DFT results

Al2SbAs (space group P-4m2), Ge substituting for As, 1 in 8 by PBE => lattice constant a 4.227 Å, lattice constant c 6.005 Å, mean distance from the doped site to its 4 nearest neighbours 2.501 Å, change in volume per atom 0.172 %